Simulation summary

* Ti2PbSrO6 (space group I4mm): r²SCAN enthalpy of formation -3.03 eV/atom
* H2YGaO4 (space group Pm), -2% equibiaxial strain in (001): PET-MAD-S 1.6 (machine-learned potential) elastic strain energy 4.981 meV/atom, average in-plane stress (tensile positive) -4.305 GPa